Crystal, Space group, Method, Remark, Result
KNaAg2C4N4, P2/m, GAM, -, static dielectric constant κ 4.0
Cu3Sn, P6_3/mmc, DFT (LDA), doubtful, N(E) within ~0.2 eV of E_F 0.280 states/eV per atom
LiHSe, R3m, DFT (r2SCAN), doubtful: it relaxed to a cell whose proportions differ from the given one's by over 8%, heat of formation -0.67 eV atom⁻¹
La4Pt4IBr3, Cm, HSE06+D3(BJ), -, calculated E_gap 1.51 eV